{"formula": "C-type Y2O3", "case": "substitutional Na on the Y site (Na_{Y}), on the 8a site with 6 O neighbours at a mean 2.28 Å", "xc": "HSE", "remark": "this charge state isn't settled", "shortest Na–O bond length, q = -1 [angstrom]": 2.37, "displacement of Na from the lattice site in charge state -1 [angstrom]": 0.13, "shortest Na–O bond length, q = -2 [angstrom]": 2.45, "displacement of Na from the lattice site in charge state -2 [angstrom]": 0.02}